First-principles data

crystal & symmetry & system & theory & result & observed \\
\hline
orthorhombic ordered In₀.₅Ga₀.₅As & #25 & - & HSE06 & calculated E_gap 0.00 eV & In0.5Ga0.5As (alloy, F-43m): band gap 0.72 eV (polycrystal, 300 K, direct, n = 5e16 to 2.5e18 cm-3, photoconductivity) \\
tetragonal cesium sodium mercury telluride CsNaHgTe₂ & #119 & - & DD-RSH-CAM & calculated E_gap 1.42 eV & - \\
orthorhombic ZnHgSTe & #24 & - & r2SCAN & electron effective mass m* 0.07 m0 & - \\
Ba2CuNiO4 & C2/m & -3% biaxial strain in the (001) plane & r2SCAN+rVV10 & net spin moment 0.12 μB/atom & - \\
InH3 & Immm & - & optB88-vdW & atomic volume 12.2 Å³/atom & - \\
tetragonal potassium gallium fluoride K₂GaF₅ & #123 & - & SG4 & ε(0) 7.8 & - \\
RuB & P-6m2 & +3.6% biaxial strain in the (11-20) plane & HSE06 & lowest zone-centre optic mode frequency (negative when imaginary) 467.9 cm⁻¹ & - \\
CuSi2 & Fm-3m & - & HSE06 & lowest zone-centre optic mode frequency (negative when imaginary) 210.7 cm⁻¹ & - \\
monoclinic Al₃GaN₂P₂ & #6 & +1.5% uniaxial strain along [001] & PBEsol on HSE06 bands with spin–orbit coupling & electron mobility (directional average, 300 K) 873.7 cm²/(V s); electron mobility μ_e in the loading direction at room temperature 855.0 cm²/(V s); average μ_e perpendicular to the stress direction at room temperature 883.1 cm²/(V s); one-third of the trace of the hole mobility tensor at room temperature 128.5 cm²/(V s); μ_h along the stress axis at room temperature 11.47 cm²/(V s); 300 K mobility of holes averaged over directions perpendicular to the stress 187.0 cm²/(V s) & - \\
orthorhombic Ca₃GeF₂ & #63 & - & HSE06 & E_f -2.29 eV atom⁻¹ & - \\
cubic Na₃TeF & #221 & at 2 GPa & HSE06 & calculated E_gap 3.47 eV & - \\
tetragonal platinum aluminum silicide PtAl₄Si & #123 & - & SCAN+rVV10 & electronic density of states near the Fermi level (within about 0.2 eV) 0.245 states/eV per atom & - \\
hexagonal lutetium copper silicide LuCuSi & #186 & +3% biaxial strain in the (0001) plane, other dimensions held & PET-OMat-S (machine-learned potential) & strain energy 23.75 meV/atom; mean in-plane stress σ_∥ (positive = tensile) 6.917 GPa & - \\
cubic lithium vanadium selenide Li₃VSe₄ & #215 & - & PBEsol & incompressibility 10 GPa & - \\
tetragonal scandium zirconium aluminum nitride Sc₂ZrAlN & #123 & - & MACE-MPA-0 (machine-learned potential) & elastic stiffness coefficient c44 82.20 GPa; VRH Poisson's ratio 0.212; v_L (polycrystal) 7.093 km s⁻¹; transverse sound velocity v_t of the polycrystalline aggregate 4.288 km s⁻¹; θ_D^el 546.6 K & - \\
monoclinic PbLi₂GeS₃Se & #8 & - & r2SCAN & electron effective mass m* 0.40 m0 & - \\